Simulation summary

Compound & Theory & Remark & Result \\
\hline
a single Cu adatom on two layers of pseudomorphic Au on Ru(0001) & r2SCAN+rVV10 & the added element's arrangement is assumed & d_min(adatom–Au) at the lowest-energy adsorption site 2.50 Å; height h at the preferred adsorption site, above the top atom of the clean surface 1.83 Å; Bader charge at the preferred adsorption site 0.36 e; Hirshfeld spin moment (absolute value) of the adsorbed atom at its global-minimum adsorption site 0.00 μ_B \\
Al/Au(111) (single adatom) & r2SCAN+rVV10 & - & nearest-neighbour distance to Au at the saddle point for the most facile hop 2.41 Å; transition-state height above the clean surface's topmost atom, for the lowest-barrier hop 1.64 Å; Bader charge at the saddle point for the most favorable hop 1.33 e; abs(ms) of the adatom from Hirshfeld partitioning, saddle point of the lowest-barrier hop 0.00 μ_B \\